Calculated properties

r²SCAN with HSE06 band edges run on Ti3Ga/GaN (000-1) Schottky contact (remark: this method failed its lab check) finished: ΦBn = 0.35 eV, ΦBp = 2.80 eV
r²SCAN+rVV10 run on tetragonal TiAl3 (101)/orthorhombic BaSiO3 (001) junction finished: d_min (film–substrate) = 1.87 Å, interface dipole = 3.60 eV